Simulation summary

Within r²SCAN, Sr2CuAl7 (P4mm) is found to have a root-mean-square Fermi velocity of 6.91 10⁵ m/s, a plasma frequency along a of 4.77 eV, a plasma frequency along b of 4.77 eV and a plasma frequency along c of 1.91 eV.
Within RPBE, a (111)-oriented Zr4Ga3Ge surface (Pmm2) (slab: large) is found to have an adsorption energy of H by RPBE of -0.629 eV.
Within r²SCAN, CaNiSi3 (Cmmm) is found to have a volume of 17 Å³ per atom.
a (100)-oriented Sr2IrSi surface (Pnma) was studied in r²SCAN, where its surface energy equals 0.5 J/m².
Within r²SCAN, Zr5Si3B (P6_3/mcm) is found to have a density of 5.80 g/cm³, a cohesive energy of 6.28 eV/atom and a states at Fermi level of 0.611 per eV per atom.
Within r²SCAN, Sr8Al11MoO24Se2 (P1) is found to have a volume of 18 Å³ per atom.
Mg4CdFe3P16O48 (P-1) was studied in r2SCAN+U, where its shear modulus equals 41 GPa and its Young's modulus equals 102 GPa.
rynersonite (CaTa2O6) was studied in HSE06, where its theoretical least direct gap equals 5.15 eV.
Within r²SCAN, IrZn15 (P-6m2) is found to have a bulk modulus of 111 GPa.
NaBaAlH6 (P2_1/c) was studied in r²SCAN, where its shear modulus equals 18 GPa and its Young's modulus equals 45 GPa.
Sr3GeO (Pnma) was studied in G₀W₀@r2SCAN, where its theoretical band gap by G0W0 equals 0.99 eV.
Within r2SCAN+rVV10, Sc5Sb2 (Cmcm) (remark: the magnetic order is undecided) is found to have a largest atomic moment of 0.30 μB, a magnetisation of 0.03 T, a size of the spin polarisation at Fermi level of 12 % and a lead of parallel spins over the best other order of -1 meV per magnetic atom.
Within r²SCAN, Nd4InSe3 (I4/mmm) is found to have a density of 6.83 g/cm³, an energy above competing phases of -11 meV/atom and a states at Fermi level of 0.30 per eV per atom.
Within r²SCAN, a (051)-oriented LiRh3 surface (Imm2) is found to have a surface energy of 2.1 J/m².
Within r2SCAN+U+rVV10, a (103)-oriented Magnéli phase V6O11 surface is found to have an ionization potential of 5.5 eV.
Within r²SCAN, a neutral vacant Al site (Va_Al) in Al2GeSe (I-42d) is found to have a change of the net moment by a vacancy of 1 μB.